## monoclinic Al2 As2 In1 N1 (space group Cm), O incorporated on the N sublattice, 1 in 6
r2SCAN+rVV10 results
substitution energy: -2.69 eV

## Nb5Se4 (space group I4/m), Ta substituting for Nb (12-fold site), 1 in 15
optB88-vdW results
remark: doubtful: it includes the strain energy of another functional's geometry
substitution energy: 0.21 eV

## cubic Al1 Ni7 (space group Fm3̄m), Cd incorporated on the Al sublattice, 1 in 4
DFT-LDA results
remark: doubtful: it includes the strain energy of another functional's geometry
substitution energy: 2.52 eV

## cubic Ba1 O12 W4 (space group Im3̄m), P incorporated on the O sublattice, 1 in 24
r2SCAN+D3(BJ) results
substitution energy: 6.63 eV